Crystal, Case, Method, Bader charge of the Cr atom in charge state +2 [e], Bader charge of the Cr atom in charge state +1 [e], Bader charge of the Cr atom in charge state 0 [e], Bader charge of the Cr atom in charge state -1 [e], Bader charge of the Cr atom in charge state -2 [e]
ferroelectric orthorhombic zirconia, chromium incorporated on the zirconium sublattice, DFT (r2SCAN), 2.28, 2.19, 2.07, 1.88, 1.52